## the reaction Co(CH2CHCH)(CO)3* → Co(CO)3* + CH2CHCH* on Si-terminated CoSi2(111)
optB88-vdW//rev-vdW-DF2 results
remark: the same calculation in rev-vdW-DF2 missed its lab check; further bonds break past the saddle
intrinsic activation energy of the surface step, from the adsorbed reactant: 0.34 eV

## amorphous TiO₂ with 4.1 OH/nm², reaction O-H* + HfCl4 → O-HfCl3* + HCl at a full inhibitor layer of bis(dimethylamino)dimethylsilane (bound by SiMe2(NMe2)2 + H* → SiC4H12N* + C2H7N; 2.0 per nm²), 1.46 nm² cell, gas at 10 Pa
transition-state theory on optB88-vdW//r2SCAN+rVV10 results
remark: not checked against measurements; from a constrained structure, not a true saddle; one patch of a glass that a learned potential made; the products lie above the transition state; the separated products may be too high; with estimated vibrations
log10 of the site-normalised net rate (s⁻¹) at 150 °C, parallel reactions not considered: 4.0
log10 of the site-normalised net rate (s⁻¹) at 250 °C, parallel reactions not considered: 4.0
log10 of the site-normalised net rate (s⁻¹) at 350 °C, parallel reactions not considered: 3.8

## low-density a-InGaZnO₄ model with ρ = 5.53 g·cm⁻³, O atom (bonded to 2 In and 1 Ga; 3.38 Å from the defect) at an O vacancy holding one H (charge +1; as H on metal; the missing O was bonded to 3 In and 1 Zn; nearest metals In at 1.8 Å, In at 2.5 Å, In at 2.8 Å, In at 2.9 Å and Zn at 3.0 Å)
LAK on r2SCAN geometries results
remark: such values missed their lab check; a learned potential made the glass
¹⁷O C_Q: 5.34 MHz

## diamond cubic elemental silicon, substitutional Co dopant, neutral, 1 unpaired electron, 1e20 defects/cm³
PBEsol (partly with r2SCAN force constants) + T-matrix and Boltzmann transport results
remark: the same calculation in r2SCAN missed its lab check; leaves out scattering by the defect's spin or reorientation; rough, as its electronic state depends on the k-points
mean phonon-defect scattering rate at 1 THz (mass perturbation only): 0.042 ns⁻¹
mean phonon-defect scattering rate at 1.5 THz (mass perturbation only): 0.25 ns⁻¹
mean phonon-defect scattering rate at 2 THz (mass perturbation only): 1.1 ns⁻¹
mean phonon-defect scattering rate at 3 THz (mass perturbation only): 27 ns⁻¹
mean phonon-defect scattering rate at 4 THz (mass perturbation only): 40 ns⁻¹
mean phonon-defect scattering rate at 6 THz (mass perturbation only): 24 ns⁻¹

## GeO₂ glass, reaction Ge-O + HF → Ge-F + H-O of one molecule with one Ge-O bond, at one 1.76 Å bond picked for a low transition state, with the attacked Ge bonded to 4 O, and the leaving O to 2 Ge at an angle of 110° to the bond
transition-state theory on r2SCAN+rVV10 results
remark: not checked against measurements; a learned potential made the glass; other bonds change too; may be several orders of magnitude too high; the attacked bond doesn't fully break; no tunnelling or back reaction
log10 of the rate constant in s⁻¹ from the pre-reaction complex at 25 °C: 3.4
log10 of the reaction rate per bond in s⁻¹ at 25 °C, in equilibrium with the gas at 1 bar: 3.4

## amorphous Ta₂O₅ with 4.7 OH/nm², reaction [C2H5O]* + MoO2Cl2 → Cl* + [C2H5O]MoO2Cl at a full inhibitor layer of ethanol (bound by EtOH + OH* → C2H5O* + H2O; 4.7 per nm²), 1.27 nm² cell
r2SCAN+rVV10 results
remark: not checked against measurements; from a constrained structure, not a true saddle; one patch of a glass that a learned potential made; the products lie above the transition state; the slab has a lower form
ΔE‡ relative to the separated reactants: -0.60 eV

## excess Cu atom in non-crystalline Si₃N₄, Fermi level at mid-gap
DD-PBE0 on r2SCAN geometries results
remark: not checked against measurements; a learned potential made the glass; the guest binds to a flaw of the glass in some cells
ground-state charge state: 1 e

## amorphous SiO₂ with 4.1 OH groups/nm², Ta atom (bonded to 5 Cl, and to O of the surface) of intact adsorbed TaCl5, coverage 0.69 per nm²
r2SCAN ΔSCF on r2SCAN+rVV10 geometries results
remark: its lab check passed, but had no case like this; one small patch, and a learned potential made the glass; the surface is metastable, as it has a lower form; its calibration, in a metal, may not carry over; less sure for a transition metal in a compound
Ta 4f7/2 core ionization energy (relative to the vacuum level of the surface with no adsorbate, calibrated using one experimental peak): 32.87 eV

## isolated slab with 6 metal-atom layers built from bulk P42/nmc HfO₂ in the (001) orientation, indexed on a 3.6 × 3.6 × 5.2 Å cell, with 1 HF taken up on each face per 25 Å² cell
r2SCAN+rVV10 results
remark: not checked against measurements
bulk energy difference ΔE, parent phase minus monoclinic (P21/c) phase: 127.8 meV per cation

## gas-phase reaction Zn(NMe2)(OH) → Zn(NMe2) + OH
a collision-limit estimate on ωB97M-V//PBE0-D3(BJ) results
remark: not checked against measurements
log10 of an upper bound on the high-pressure rate constant in s⁻¹ at 200 °C: -28.5
log10 of an upper bound on the high-pressure rate constant in s⁻¹ at 300 °C: -20.4
log10 of an upper bound on the high-pressure rate constant in s⁻¹ at 400 °C: -14.7

## simple cubic elemental antimony, r2SCAN structure
HSE06 + Boltzmann transport with a constant mean free path results
remark: the same calculation in r2SCAN missed its lab check; without dispersion, so weakly bound layers or chains may lie too far apart; the lattice has imaginary phonons at 295 K in one or more functionals
initial slope dρ_H/dB of the ordinary Hall resistivity at 295 K (negative if electron-like): 0.161 ×10⁻¹⁰ m³/C

## gaseous Si2HCl5⁻, doublet, anion of: pentachlorodisilane
ωB97X-D3(BJ) results
Hirshfeld Nα − Nβ for the SiH group: 0.35
Hirshfeld spin population ρs of the Si center without bonds to H: 0.33

## β-trisilicon tetranitride (space group #176), substitutional Zn impurity at the Si site, charge -1, spin 1/2, about Cs symmetry, nucleus: Si with 4 N at 1.73 to 1.74 Å, 3.34 Å from the atom with the most spin, mean of 2 alike
r2SCAN on HSE06 geometries results
remark: the isotropic part lacks core polarization
Si-29 contact hyperfine constant: 3.18 MHz
²⁹Si anisotropic HFCC A_aniso (A∥ = A_iso + 2A_aniso): -0.59 MHz

## second transition state in the aqueous cleavage of the Si-O bond of Si(OH)3-OH by HCl, 3 further explicit waters, etchant at 1 mol/L, its parts already together, associative path; at this point: Si-O breaks
ωB97M-V/SMD//B3LYP-D4 results
Wiberg bond index of the Si–O bond to the leaving group: 0.23
intrinsic atomic orbital partial charge on the central silicon atom: 1.76 e
leaving-oxygen IAO charge: -0.73 e

## Si dangling bond back-bonded to three O atoms near the SiO₂/Si(001) interface, 3.1 Å into the amorphous SiO2 from interface 1, total charge 0, reaction: Si• + H2 → Si-H + H
r2SCAN + harmonic transition-state theory results
remark: one path at one site in one model; an end point may not be fully relaxed; only H's modes are counted; no tunnelling; the same calculation in HSE06 missed its lab check
KIE (kH/kD) of the forward reaction at 125 °C: 5.0
KIE (kH/kD) of the forward reaction at 400 °C: 3.0

## LuOsB2 (space group Pnma), r2SCAN structure, axes b < a < c
HSE06 + Boltzmann transport with a constant mean free path results
remark: not checked against measurements
transverse orbital magnetoresistance Δρ/ρ at Bλ = 100 T nm (averaged over three axes): 1.7 %
transverse orbital magnetoresistance Δρ/ρ at Bλ = 1000 T nm (averaged over three axes): 57 %
three-axis-averaged longitudinal orbital magnetoresistance at Bλ = 100 T·nm: 0.89 %
three-axis-averaged longitudinal orbital magnetoresistance at Bλ = 1000 T·nm: 17 %

## surface reaction cyclo[C(CHCH₃)CHCHCHCH](ads) → cyclo[C(CHCH₃)CCHCHCH](ads) + H(ads) on NiSi(111) with mixed Ni/Si termination
harmonic transition-state theory on rev-vdW-DF2 results
remark: this method missed its lab check on barriers; the surface itself rearranges
log10 kf(200 °C) in s⁻¹: -3.3
log10 kf(300 °C) in s⁻¹: -0.7
log10 kf(400 °C) in s⁻¹: 1.2
log10 of the backward rate constant in site⁻¹ s⁻¹ at 300 °C and unit coverages: -3.5
log₁₀ of the surface reaction probability per collision from the gas phase at 300 °C: -0.1

## (Y, H) co-doped rutile TiO₂ (1 Ti-site Y and 1 interstitial H in 8 f.u.), lowest arrangement found, stress-free, space group P1
r2SCAN+rVV10 results
remark: not checked against measurements
proportion of the valence band edge derived from oxygen states: 0.98
relative contribution of Ti orbitals to the CB edge: 0.95
relative contribution of O orbitals to the CB edge: 0.05

## isolated neutral C–Y atom pair, lowest electronic state found, relative to the separate atoms
scalar-relativistic ωB97M-V results
remark: not checked against measurements
interatomic potential energy U(r) at r = 0.4 Å: 969.1 eV
interatomic potential energy U(r) at r = 0.45 Å: 702.0 eV
interatomic potential energy U(r) at r = 0.5 Å: 521.7 eV
interatomic potential energy U(r) at r = 0.6 Å: 305.1 eV
interatomic potential energy U(r) at r = 0.7 Å: 183.9 eV
interatomic potential energy U(r) at r = 0.8 Å: 109.8 eV

## IrCl(CO)₂* dissociation to IrCl(CO)* + CO* on CO-precovered Ir(111) (3.9 CO nm⁻²), 1.03 nm² cell
optB88-vdW//rev-vdW-DF2 results
remark: the same calculation in rev-vdW-DF2 missed its lab check on clean surfaces' barriers; the barrier may be too high, as the path starts above the reactants' lowest state
intrinsic activation energy of the surface step, from the adsorbed reactant: 0.48 eV
reverse Ea relative to isolated adsorbed products: 0.57 eV
TS energy shift, covered minus clean surface, gas-referenced: 0.31 eV

## CO on the bare (0001) facet of hexagonal La₂O₃, coverage 0.83 per nm², intact
HSE06-D3//r2SCAN+rVV10 results
E_ads (negative for stable adsorption): -0.32 eV

## cuprite (red copper oxide), substitutional La impurity at the Cu site
DD-RSH-CAM results
remark: this charge state isn't settled
d_min(La–O), q = +2: 2.26 Å
off-center distance of the La dopant, charge state +2: 0.99 Å
d_min(La–O), q = +1: 2.26 Å
off-center distance of the La dopant, charge state +1: 0.87 Å

## AlClI₂(ads) → AlI₂(ads) + Cl(ads) on Al-terminated γ-TiAl(110)
rev-vdW-DF2 results
Al-Cl bond length in the transition state (breaking bond): 3.19 Å
imaginary frequency of the transition state (magnitude, rigid slab): 53 cm^-1
net charge on the adsorbate at the saddle point (Bader partitioning): -1.50 e
zero-point energy contribution to the forward activation barrier: -0.01 eV

## Nb atom adsorbed on free-standing graphene containing a divacancy with 4 N-for-C substitutions around its edge, where it lands, in a periodic sheet of 70 atoms
r2SCAN+rVV10 results
adatom-side work function: 3.63 eV

## bare RuAl(110), surface Ru atom (bonded to 6 Al and 4 Ru, and to O and C of the adsorbate; 0.1 Å above the adsorbate-free surface's top heavy atom; one of 2 alike) beside reacted Cr(CO)6 (split into C5CrO5 (on Al and Ru) and CO (on Al and Ru)), coverage 1.00 per nm²
r2SCAN ΔSCF on r2SCAN+rVV10 geometries results
remark: its lab check passed, but had no case like this; its calibration, in a metal, may not carry over; other products may be lower
Ru 3d5/2 core-level binding energy (CLBE, Fermi-level reference, aligned to one measured peak): 278.90 eV

## rock-salt magnesium monoxide, substitutional P impurity at the O site, charge +1, spin 1, about D3d symmetry
r2SCAN on HSE06 geometries results
remark: such values missed their lab check; not corrected for spin contamination
ZFS parameter D (spin-spin only): 7758 MHz
unsigned ZFS E value (electron spin dipolar term only): 0.00 MHz

## a-In–Ga–Zn–O with cation ratio In:Ga:Zn = 5:1:6, O atom (of a hydroxyl; neighbours In at 2.13 Å (which has 5 O), In at 2.21 Å (5 O), In at 2.47 Å (6 O); H at 1.006 Å; 1.01 Å from the defect) at an O vacancy holding two H (charge +2; as one H on metal and a hydroxyl; the missing O was bonded to 3 In; nearest metals In at 2.0 Å, In at 2.3 Å, In at 2.6 Å, In at 2.9 Å and In at 3.3 Å)
HSE06 ΔSCF on r2SCAN geometries results
remark: a learned potential made the glass; without the cell's charged background, about 0.2 eV higher per unit of positive charge
O 1s BE shift vs. mean O BE of the defect-free film: 1.75 eV

## Rh(CH₂CHCH) adsorbed on Si-terminated MnP-type RhSi(011) (axes b < a < c)
rev-vdW-DF2 results
longest C-C bond length in the adsorbate: 1.44 Å

## rhodium aluminide (RhAl) (space group #221), substitutional Ge on the Al sublattice at an anti-phase boundary on (110), with a shift of 1/2[1-11], after sliding sideways from the ideal structure
RPBE on r2SCAN geometries results
remark: not checked against measurements
ΔE_seg (site adjacent to the fault plane, nearest position, negative = segregation favored): -0.864 eV

## rutile tin(IV) oxide (space group #136), substitutional Sc impurity at the Sn site, charge -1, no free-carrier scattering, 1e20 defects/cm³, averaged over directions
PBEsol (partly with r2SCAN force constants) + T-matrix and Boltzmann transport results
remark: the same calculation in r2SCAN missed its lab check on dopants that give free carriers; the defect's scattering is probably a little low
lattice thermal conductivity at room temperature with a boundary scattering length of 20 nm: 10.2 W/(m·K)
lattice thermal conductivity at room temperature with a boundary scattering length of 100 nm: 18.6 W/(m·K)
lattice thermal conductivity at room temperature with a boundary scattering length of 1000 nm: 28.2 W/(m·K)

## hydroxylated α-Al2O3(0001), with 15.3 bridging OH per nm², Si atom (in ClHSi; bonded to H and Cl, and to 2 O of the surface) of the adsorbed product of the step O-H* + O-SiHCl2* → (O)2SiHCl* + HCl (earlier: SiHCl3 binds at O-H and loses Cl as HCl), coverage 0.73 per nm²
HSE06 ΔSCF on r2SCAN+rVV10 geometries results
remark: its lab check passed, but had no case like this; the product may have lower forms
Si 2p3/2 core ionization energy (relative to the vacuum level of the surface with no adsorbate, calibrated using one experimental peak): 106.10 eV

## wurtzite GaN with Li on 12.5% of the cation sites and Hf on 25% of the cation sites, stress-free, one quasi-random Ga30Hf12Li6N48 cell
DFT (r2SCAN) results
remark: the same calculation in r2SCAN+rVV10 missed its lab check
ε∞ perpendicular to c: 5.71
optical dielectric constant along the c-axis: 6.01